formula	case	method	remark	result
Rh(acac)3(ads) → Rh(CH3C(O)CHC(CH2)O)(acac)2(ads) + H(ads) on acac-precovered Rh(211) (1.1 acac/nm²)	1.78 nm² cell, acac: acetylacetonate	rev-vdW-DF2	this method missed its lab check on clean surfaces' barriers; the barrier may be too high, as the path starts above the reactants' lowest state; any barrier to entering the layer is left out	transition-state energy referenced to the vapour-phase reactant -1.96 eV
reaction Co(iPr-amd)2* → Co(iPr-amd)* + iPr-amd* on Co/Si-terminated CoSi(100) precovered with 1.9 N(CH3)2 per nm²	1.56 nm² cell, iPr-amd: N,N'-diisopropylacetamidinate	RPBE//rev-vdW-DF2	the barrier may be far too high, as the path may not begin at the reactant's lowest pose; the surface itself rearranges; the layer rearranges into a higher form than its reference, and a lower one may exist; only an estimate, as no saddle converged; may be bound too weakly, as this method favours another spin	transition-state energy referenced to the vapour-phase reactant 4.77 eV
SiH3Cl* → SiH2Cl* + H* on F-precovered, Si-terminated NbSi2(10-12) (16.3 F/nm²)	in-plane cell area 1.53 nm²	RPBE//rev-vdW-DF2	the layer has a lower arrangement that the search missed; the surface itself rearranges; the layer rearranges into a lower form than its reference; may include a further rebuilding of the surface; only an estimate, as no saddle converged	transition-state energy referenced to the vapour-phase reactant 2.07 eV; ΔE_a,app (covered − clean), with gas-phase reference states 2.26 eV
the reaction Ti(CH3)Cl3* → TiCl3* + CH3* on Si-terminated C54-TiSi2(111) precovered with 8.8 CH3 per nm²	1.36 nm² cell	RPBE//rev-vdW-DF2	the surface itself rearranges; the layer rearranges into a higher form than its reference, and a lower one may exist; may include a further rebuilding of the surface; only an estimate, as no saddle converged	transition-state energy referenced to the vapour-phase reactant 3.62 eV
Cl elimination from Mo((CH3)3CN)2Cl2* to Mo((CH3)3CN)2Cl* + Cl* on the O-covered (11.4 per nm²) (110) face of molybdenum	in-plane cell area 1.75 nm²	r2SCAN+rVV10//rev-vdW-DF2	the same calculation in rev-vdW-DF2 missed its lab check on clean surfaces' barriers; the layer has a lower arrangement that the search missed; the barrier may be too high, as the path starts above the reactants' lowest state; the layer rearranges into a higher form than its reference, and a lower one may exist	transition-state energy referenced to the vapour-phase reactant -1.65 eV
the reaction (CH3)3CNH2* → CH3C(CH2)(CH3)NH2* + H* on Ir(111) precovered with 2.9 CH2CHCH2 per nm²	1.03 nm² cell	r2SCAN+rVV10//rev-vdW-DF2	the same calculation in rev-vdW-DF2 missed its lab check on clean surfaces' barriers; any barrier to entering the layer is left out	transition-state energy referenced to the vapour-phase reactant -0.67 eV
SiH3N(CH3)2* dissociation into SiH2N(CH3)2* and H* on the Si-terminated (112) surface of tetragonal WSi2 with 14.5 preadsorbed F atoms per nm²	in-plane cell area 1.24 nm²	optB88-vdW//rev-vdW-DF2	the same calculation in rev-vdW-DF2 missed its lab check on clean surfaces' barriers; the layer has a lower arrangement that the search missed; the surface itself rearranges; the layer rearranges into a higher form than its reference, and a lower one may exist; may include a further rebuilding of the surface; any barrier to entering the layer is left out	transition-state energy referenced to the vapour-phase reactant 0.17 eV
the reaction Si3H8* → SiH3SiHSiH3* + H* on Si-terminated CoSi2(111) precovered with 1.3 iPr-amd per nm²	1.49 nm² cell, iPr-amd: N,N'-diisopropylacetamidinate	RPBE//rev-vdW-DF2	-	transition-state energy referenced to the vapour-phase reactant 2.26 eV
HCHO(ads) → HCO(ads) + H(ads) on Me-amd-precovered (3.1 nm⁻²) Ru(0001)	1.59 nm² cell, Me-amd: N,N'-dimethylacetamidinate	optB88-vdW//rev-vdW-DF2	the same calculation in rev-vdW-DF2 missed its lab check on clean surfaces' barriers; any barrier to entering the layer is left out	transition-state energy referenced to the vapour-phase reactant -1.04 eV
CuI dissociation (CuI* → Cu* + I*) on Al-terminated θ-CuAl2(001) carrying 6.2 preadsorbed C2H5 per square nanometre	in-plane cell area 1.46 nm²	RPBE//rev-vdW-DF2	the layer has a lower arrangement that the search missed; the barrier may be too high, as the path starts above the reactants' lowest state; the saddle has no imaginary mode on a rigid slab; the surface itself rearranges	transition-state energy referenced to the vapour-phase reactant -0.53 eV; ΔE_a,app (covered − clean), with gas-phase reference states 1.60 eV
bond scission in AlH(CH3)2* to give AlH(CH3)* and CH3* on Al-terminated Al3Ta(110) with a pre-existing Br adlayer of 7.2 atoms per nm²	in-plane cell area 1.4 nm²	rev-vdW-DF2	this method missed its lab check on clean surfaces' barriers; the layer has a lower arrangement that the search missed; the surface itself rearranges; counts from the reactant's rearranged layer; the top may be too high, as its layer is in a higher form than the reactant's; may include a further rebuilding of the surface; any barrier to entering the layer is left out	transition-state energy referenced to the vapour-phase reactant -0.49 eV